Calculated properties

Crystal  System  Functional  Remark  Quadrupole coupling C_Q of ¹⁷O [MHz]  Field-gradient asymmetry η
amorphous In-Zn oxide (In:Zn = 5:1)  O atom (bonded to 3 In and 1 Zn; 3.47 Å from the defect) at an O vacancy (charge 0; the missing O was bonded to 2 In and 1 Zn; nearest metals Zn at 1.7 Å, In at 2.1 Å, In at 2.5 Å, Zn at 2.7 Å and In at 3.0 Å)  r²SCAN  such values missed their lab check; a learned potential made the glass; it may ionize in a larger cell  3.22  0.79